## rhombohedral Ag4 Al1 in R-3m, (10-11) surface plane, film thickness 10.0 Å
r²SCAN results
work function: 4.11 eV

## S10 Se1 Sn4 Ta2 Te1, sheet
GGA-PBE results
remark: doubtful
work function: 5.49 eV

## rhodium, (111) film, approximately 9 Å thick, with Co on the outermost Rh sites
revPBE results
work function: 4.55 eV

## Ti2Pt2GeSi in R3m, (11-20) surface, 6.2 Å film
AM05 results
work function: 3.87 eV